formula & system & theory & interatomic Ru-Cl distance in the activated complex (bond made by the reaction) [Å] & Ru-Cl distance at the transition state, a bond that the reaction breaks, shorter of two [Å] & Ru-Cl distance at the transition state, a bond that the reaction breaks, longer of two [Å] & lower bound on the magnitude of the transition-state imaginary frequency [cm⁻¹] \\
\hline
Ru(0001) with 6.0×10¹⁴ cm⁻² Cl adsorbed on the terrace & etch step *RuCl + *Cl → RuCl2(g) (the Ru is an adatom, and takes Cl from the terrace), lateral cell area of 1.01 nm² & r²SCAN+rVV10 & 2.54 & 2.90 & 3.38 & 73 \\